Computed values

Crystal; Symmetry; System; lab value; Method; Remark; Result
In2Ga4PSb5; P3m1; -; -; vdW-DF-cx; doubtful: it includes the strain energy of another functional's geometry; ΔH_f 0.0 eV per atom
CTe2; P42/mnm; at 3 GPa; -; HSE12+SOC; -; calculated energy gap 0.6 eV
Cu4CdSi2S7; C2; -; -; HSE06 hybrid DFT; -; calculated energy gap 2.5 eV
tetragonal Cu2AgScF8; I-4, #82; +2.4% (001) biaxial strain; -; DFT (PBEsol); -; net magnetic moment μ 0.2 Bohr magnetons per atom
trigonal Al3Co4Ni2; P-3m1, #164; at the lattice parameters of Ti2Co4Al3; -; HSE06 hybrid DFT; -; net magnetic moment μ 0.9 Bohr magnetons per atom
tetragonal SiGe; I-4, #82; at the lattice parameters of SiSn; Si0.5Ge0.5 (alloy, amorphous): optical gap = 1.45 eV (film, hydrogenated a-Si,Ge:H, about 50 at.% Ge, glow discharge, Tauc plot); r2SCAN meta-GGA; -; calculated energy gap 0.0 eV
monoclinic Be2Ge2P3Bi; C2, #5; -; -; DFT (PBEsol); -; frequency of the lowest Γ-point optical mode (negative values denote imaginary frequencies) 86.36 cm^-1
orthorhombic Bi2TaYO8; Imm2, #44; -; -; r2SCAN meta-GGA; doubtful; reciprocal of the direction-averaged inverse hole effective mass 1.521 m_0
orthorhombic Hf4N; Cmce, #64; -; -; DFT (PBEsol); -; V/N 18 Å^3/atom
tetragonal In2Ba3O5Se; P4/mmm, #123; -; -; r2SCAN meta-GGA; -; m_e* 0.22 m_0
La2BiAs; P4/mmm; at 1.5 GPa; -; HSE06 hybrid DFT; -; average DOS within approximately ±0.2 eV of the Fermi level 0.056 states/eV per atom
orthorhombic ReTaTe4; Pmmn, #59; -; -; TM; doubtful: it includes the strain energy of another functional's geometry; ΔH_f -0.3 eV per atom